Computed values

Task: estimate the r2SCAN result for orthorhombic NbRhP (space group Pnma) (remark: has imaginary modes).
Answer: most imaginary phonon frequency -39 cm-1 and highest phonon frequency 394 cm-1

Task: estimate the r²SCAN and r²SCAN+rVV10 result for Y3AlSe6 (space group Cmc21) (remark: signs depend on the cell's orientation).
Answer: electrons' part of the Pockels coefficient (r33) 1.05 pm/V, electrons' part of the Pockels coefficient (r23) -0.78 pm/V, electrons' part of the Pockels coefficient (r42) -0.76 pm/V, electrons' part of the Pockels coefficient (r51) -0.64 pm/V and electrons' part of the Pockels coefficient (r13) -0.63 pm/V